Formula & Symmetry & Theory & Result \\
\hline
KTl2TaSe4 & I-42m & MACE-MPA-0 (machine-learned potential) & shear modulus (Hill average) 5.09 GPa; Young's modulus (Hill average) 14.01 GPa; elastic constant C11 40.27 GPa; elastic constant C12 9.27 GPa; elastic constant C13 10.09 GPa; elastic constant C33 31.98 GPa \\
monoclinic Co$_{2}$IrNi$_{3}$W$_{2}$ & Pm, no. 6 & MACE-MPA-0 (machine-learned potential) & shear modulus (Hill average) 123.6 GPa; Young's modulus (Hill average) 322.5 GPa; highest zone-centre vibration of the computed cell 255.4 cm⁻¹; energy of mixing from WIr2Co and WNi2Co in the Ama2 structure -7.055 meV/atom; Poisson's ratio (Hill average) 0.305; longitudinal speed of sound in a polycrystal 5.542 km/s \\
rhombohedral Nb$_{2}$O$_{11}$W$_{2}$ & R$\bar{3}$m, no. 166 & rVV10 & shear modulus (Hill average) 24.51 GPa; Young's modulus (Hill average) 63.70 GPa; elastic constant C11 144.7 GPa; elastic constant C12 73.67 GPa; elastic constant C13 31.53 GPa \\
monoclinic AsIn$_{2}$Mg$_{4}$N$_{8}$P & Pm, no. 6 & PBEsol & shear modulus (Hill average) 72.78 GPa; Young's modulus (Hill average) 187.1 GPa; highest zone-centre vibration of the computed cell 876.5 cm⁻¹; energy of mixing from Mg2InPN4 and Mg2InAsN4 in the Pmn21 structure 4.220 meV/atom; Poisson's ratio (Hill average) 0.285; longitudinal speed of sound in a polycrystal 7.277 km/s \\